Simulation summary

monoclinic strontium platinum silicide (Sr2PtSi2) [C2/m] by r²SCAN → Vzz(Pt) 12.5 ×10²¹ V/m², Pt-site field-gradient asymmetry parameter 0.13
Pt2CuAu [C2/m] by r²SCAN → Vzz(Pt) -4.10 ×10²¹ V/m², Pt-site field-gradient asymmetry parameter 0.11
TiAuZn [P63/mmc] by r²SCAN → Vzz(Au) 28.1 ×10²¹ V/m², Au-site field-gradient asymmetry parameter 0.04
monoclinic potassium gold protactinium telluride (K2Au2PaTe4) [C2/m] by r²SCAN+rVV10 → Vzz(Au) 41.9 ×10²¹ V/m², Au-site field-gradient asymmetry parameter 0.28
monoclinic thallium nickel gold oxide (TlNiAu2O6) [C2/c] by r²SCAN+U → Vzz(Au) 11.6 ×10²¹ V/m², Au-site field-gradient asymmetry parameter 0.20, size of the Au NMR quadrupolar coupling CQ 153 MHz, highest Au NQR frequency 76.9 MHz
RbHgBrCl2 [Cmcm] by r²SCAN+rVV10 → Vzz(Hg) -38.8 ×10²¹ V/m², Hg-site field-gradient asymmetry parameter 0.01
cubic rubidium barium iron hydride (RbBaFeH6) [F-43m] by r²SCAN → Vzz(Rb) 0.57 ×10²¹ V/m², Rb-site field-gradient asymmetry parameter 0.00, size of the Rb NMR quadrupolar coupling CQ 1.84 MHz, highest Rb NQR frequency 0.921 MHz, Vzz(Ba) 2.27 ×10²¹ V/m², Ba-site field-gradient asymmetry parameter 0.00
rhombohedral intermetallic RhIrPdPt [R3m] by r²SCAN → Vzz(Ir) 6.91 ×10²¹ V/m², Ir-site field-gradient asymmetry parameter 0.00, size of the Ir NMR quadrupolar coupling CQ 136 MHz, highest Ir NQR frequency 68.2 MHz